TiMoB$_2$ (No. 38)
functional: r²SCAN
V/N: 10 A^3/atom

Li$_3$MgNi$_4$O$_8$ (No. 166), metal: Li
functional: r²SCAN
onset voltage of reduction relative to lithium: 2.20 V
gravimetric lithium storage capacity in the initial reduction step: 110 mAh/g
oxidative stability limit versus lithium: 3.01 V
gravimetric capacity from lithium released in the initial oxidation step: 53 mAh/g

TiGeSe$_3$ (No. 62)
functional: HSE06
calculated E$_{gap}$: 0.6 eV

Rh$_3$AgZn$_4$ (No. 229)
functional: r²SCAN
crystal density: 10.30 g/cm3
energy above the convex hull of competing phases: -4 meV atom⁻¹
E$_{coh}$: 3.53 eV per atom
density of states at the Fermi level: 0.20 per eV per atom

CsGaGeTe$_4$ (No. 5)
functional: r²SCAN+rVV10
net magnetization: 0.0 Bohr magnetons per atom

KHg(CN)$_3$ (No. 63)
functional: r²SCAN+rVV10
net magnetization: 0.0 Bohr magnetons per atom

α-Cs3Sb2Cl9 (P-3m1)
functional: r²SCAN+rVV10
net magnetization: 0.0 Bohr magnetons per atom

Fe$_2$OsAs$_6$ (No. 58)
functional: HSE06
calculated E$_{gap}$: 1.2 eV

OsV$_2$O$_6$ (No. 113)
functional: r²SCAN
net magnetization: 0.2 Bohr magnetons per atom

Ce$_2$Ni$_3$Zn$_{14}$ (No. 166)
functional: r²SCAN
calculated E$_{gap}$: 0.0 eV

YOs$_2$IrB$_2$ (No. 65)
functional: PBE
V/N: 14 A^3/atom

Ag$_2$BiTeI$_3$ (No. 6)
functional: r²SCAN+D4
crystal density: 5.98 g/cm3

LiAsSe$_2$ (No. 9)
functional: r²SCAN
net magnetization: 0.0 Bohr magnetons per atom

Na$_2$Ag$_5$F$_8$ (No. 12)
functional: r²SCAN
net magnetization: 0.0 Bohr magnetons per atom

Bi$_2$O$_2$IBr (No. 99)
functional: r²SCAN+rVV10
formation energy from the elements: -1.2 eV per atom

Cs$_2$TlInF$_6$ (No. 225)
functional: HSE06
formation energy from the elements: -2.6 eV per atom